Task: estimate the DFT-r2SCAN result for Pt7ZnBi2P2 (I4/mmm).
Answer: Bi 6p orbital occupancy per atom 3.0, mean energy of the filled bismuth 6p states measured from the Fermi level -3.50 eV, P 3p orbital occupancy per atom 3.5 and mean energy of the filled phosphorus 3p states measured from the Fermi level -4.84 eV

Task: estimate the r2SCAN+U result for FePdIrO6 (P-31c).
Answer: Fe 3d orbital occupancy per atom 5.6, mean energy of the filled iron 3d states measured from the Fermi level -6.34 eV, Pd 4d orbital occupancy per atom 8.0, mean energy of the filled palladium 4d states measured from the Fermi level -3.87 eV, Ir 5d orbital occupancy per atom 6.3 and mean energy of the filled iridium 5d states measured from the Fermi level -4.65 eV

Q: What does DFT-r2SCAN give for hexagonal Sc2Fe3Cu (P63/mmc, #194)?
A: The Sc 3d orbital occupancy per atom is 2.0, the mean energy of the filled scandium 3d states measured from the Fermi level is -1.78 eV, the Fe 3d orbital occupancy per atom is 6.8, the mean energy of the filled iron 3d states measured from the Fermi level is -2.38 eV, the Cu 3d orbital occupancy per atom is 9.6 and the mean energy of the filled copper 3d states measured from the Fermi level is -3.61 eV.

Task: estimate the DFT-r2SCAN result for monoclinic Ti6NbIn3 (P21/m, #11).
Answer: Ti 3d orbital occupancy per atom 2.9, mean energy of the filled titanium 3d states measured from the Fermi level -1.23 eV, Nb 4d orbital occupancy per atom 4.5, mean energy of the filled niobium 4d states measured from the Fermi level -1.38 eV, In 5s orbital occupancy per atom 1.2 and mean energy of the filled indium 5s states measured from the Fermi level -6.10 eV

Q: What does DFT-r2SCAN give for cubic Cu2CoGa (F-43m, #216)?
A: The Ga 4p orbital occupancy per atom is 2.9 and the mean energy of the filled gallium 4p states measured from the Fermi level is -3.94 eV.

Task: estimate the DFT-r2SCAN result for monoclinic Cu2ZnF8 (P21/c, #14).
Answer: Cu 3d orbital occupancy per atom 8.8, Cu 3d-band center vs. VBM (occupied states) -2.39 eV, Zn 3d orbital occupancy per atom 9.9, Zn 3d-band center vs. VBM (occupied states) -3.32 eV, F 2p orbital occupancy per atom 5.6 and F 2p-band center vs. VBM (occupied states) -2.70 eV

Task: estimate the DFT-r2SCAN result for rhombohedral Na4Cd3MoO8 (R-3m, #166).
Answer: Cd 4d orbital occupancy per atom 9.9, Cd 4d-band center vs. VBM (occupied states) -6.69 eV, Mo 4d orbital occupancy per atom 3.4, Mo 4d-band center vs. VBM (occupied states) -4.46 eV, O 2p orbital occupancy per atom 5.1 and O 2p-band center vs. VBM (occupied states) -2.21 eV

Task: estimate the r2SCAN+U result for triclinic MnIn2CrO6 (P1, #1).
Answer: Mn 3d orbital occupancy per atom 4.9, Mn 3d-band center vs. VBM (occupied states) -3.77 eV, In 5s orbital occupancy per atom 0.6, In 5s-band center vs. VBM (occupied states) -5.68 eV, In 5p orbital occupancy per atom 0.7 and In 5p-band center vs. VBM (occupied states) -4.20 eV

Q: What does DFT-r2SCAN give for rhombohedral Pr2Cr3Co14 (R-3m, #166)?
A: The Pr 5d orbital occupancy per atom is 2.6, the mean energy of the filled praseodymium 5d states measured from the Fermi level is -2.51 eV, the Cr 3d orbital occupancy per atom is 5.2, the mean energy of the filled chromium 3d states measured from the Fermi level is -2.16 eV, the Co 3d orbital occupancy per atom is 7.7 and the mean energy of the filled cobalt 3d states measured from the Fermi level is -2.65 eV.

Task: estimate the DFT-r2SCAN result for monoclinic ZrRuGa2 (P21/m, #11).
Answer: Ga 4p orbital occupancy per atom 2.2 and mean energy of the filled gallium 4p states measured from the Fermi level -3.49 eV

Q: What does DFT-r2SCAN give for Tb3InS6 (Pnnm)?
A: The Tb 5d orbital occupancy per atom is 1.8, the In 5s orbital occupancy per atom is 0.9, the In 5s-band center vs. VBM (occupied states) is -6.25 eV, the In 5p orbital occupancy per atom is 1.6, the S 3p orbital occupancy per atom is 4.7 and the S 3p-band center vs. VBM (occupied states) is -2.28 eV.

Q: What does DFT-r2SCAN give for tetragonal MgRh2Al2 (P4/mbm, #127)?
A: The Rh 4d orbital occupancy per atom is 8.6, the mean energy of the filled rhodium 4d states measured from the Fermi level is -2.80 eV, the Al 3p orbital occupancy per atom is 2.3 and the mean energy of the filled aluminum 3p states measured from the Fermi level is -3.81 eV.

Task: estimate the r2SCAN+U result for triclinic SrMgNi(PO4)2 (P-1, #2).
Answer: Ni 3d orbital occupancy per atom 8.2, Ni 3d-band center vs. VBM (occupied states) -2.35 eV, P 3p orbital occupancy per atom 1.0, P 3p-band center vs. VBM (occupied states) -5.26 eV, O 2p orbital occupancy per atom 5.1 and O 2p-band center vs. VBM (occupied states) -3.01 eV

Task: estimate the DFT-r2SCAN result for Ca3Ni4Si4 (I-43m).
Answer: Ni 3d orbital occupancy per atom 8.9, mean energy of the filled nickel 3d states measured from the Fermi level -2.48 eV, Si 3p orbital occupancy per atom 3.4 and mean energy of the filled silicon 3p states measured from the Fermi level -3.11 eV

Q: What does DFT-r2SCAN give for orthorhombic SrLaGa (Cmcm, #63)?
A: The La 5d orbital occupancy per atom is 2.2, the mean energy of the filled lanthanum 5d states measured from the Fermi level is -1.18 eV, the La 4f orbital occupancy per atom is 0.1, the mean energy of the filled lanthanum 4f states measured from the Fermi level is -0.86 eV, the Ga 4s orbital occupancy per atom is 1.2 and the mean energy of the filled gallium 4s states measured from the Fermi level is -5.76 eV.

Q: What does DFT-r2SCAN give for tetragonal VFe6Si (P4/mmm, #123)?
A: The V 3d orbital occupancy per atom is 3.9, the mean energy of the filled vanadium 3d states measured from the Fermi level is -2.69 eV, the Fe 3d orbital occupancy per atom is 6.8, the mean energy of the filled iron 3d states measured from the Fermi level is -2.64 eV, the Si 3p orbital occupancy per atom is 3.3 and the mean energy of the filled silicon 3p states measured from the Fermi level is -4.58 eV.

Task: estimate the r2SCAN+rVV10 result for hexagonal LiBaP (P-6m2, #187).
Answer: Ba 5p orbital occupancy per atom 6.0, Ba 5p-band center vs. VBM (occupied states) -13.06 eV, P 3p orbital occupancy per atom 4.9 and P 3p-band center vs. VBM (occupied states) -1.11 eV

Q: What does DFT-r2SCAN give for Mo6Co6C (Fd-3m)?
A: The Mo 4d orbital occupancy per atom is 5.2, the mean energy of the filled molybdenum 4d states measured from the Fermi level is -2.84 eV, the Co 3d orbital occupancy per atom is 7.7, the mean energy of the filled cobalt 3d states measured from the Fermi level is -2.83 eV, the C 2p orbital occupancy per atom is 3.2 and the mean energy of the filled carbon 2p states measured from the Fermi level is -5.01 eV.

Task: estimate the r2SCAN+rVV10 result for monoclinic TlSbH2F8 (C2/m, #12).
Answer: Tl 6s orbital occupancy per atom 2.0, Tl 6s-band center vs. VBM (occupied states) -1.03 eV, Tl 6p orbital occupancy per atom 0.3, Tl 6p-band center vs. VBM (occupied states) -3.03 eV, Sb 5s orbital occupancy per atom 0.6 and Sb 5s-band center vs. VBM (occupied states) -7.99 eV

Q: What does DFT-r2SCAN give for shandite-type Rh3Pb2S2?
A: The S 3p orbital occupancy per atom is 4.4 and the mean energy of the filled sulfur 3p states measured from the Fermi level is -4.42 eV.

Task: estimate the DFT-r2SCAN result for hexagonal SrRh6SiSb3 (P-6m2, #187).
Answer: Sb 5p orbital occupancy per atom 3.4 and mean energy of the filled antimony 5p states measured from the Fermi level -4.31 eV

Task: estimate the DFT-r2SCAN result for rhombohedral TlZnGaO4 (R3m, #160).
Answer: Ga 4s orbital occupancy per atom 0.5, Ga 4s-band center vs. VBM (occupied states) -5.92 eV, Ga 4p orbital occupancy per atom 0.8, Ga 4p-band center vs. VBM (occupied states) -3.87 eV, O 2p orbital occupancy per atom 5.0 and O 2p-band center vs. VBM (occupied states) -2.53 eV

Task: estimate the r2SCAN+rVV10 result for triclinic C14H6Ag2N2O10U (P-1, #2).
Answer: C 2p orbital occupancy per atom 2.5, C 2p-band center vs. VBM (occupied states) -5.64 eV, O 2p orbital occupancy per atom 4.6, O 2p-band center vs. VBM (occupied states) -3.53 eV, N 2p orbital occupancy per atom 3.5 and N 2p-band center vs. VBM (occupied states) -4.59 eV

Q: What does DFT-r2SCAN give for cubic Sc2IrPd (Fm-3m, #225)?
A: The Sc 3d orbital occupancy per atom is 1.8, the mean energy of the filled scandium 3d states measured from the Fermi level is -2.82 eV, the Ir 5d orbital occupancy per atom is 8.1, the mean energy of the filled iridium 5d states measured from the Fermi level is -2.96 eV, the Pd 4d orbital occupancy per atom is 9.3 and the mean energy of the filled palladium 4d states measured from the Fermi level is -3.78 eV.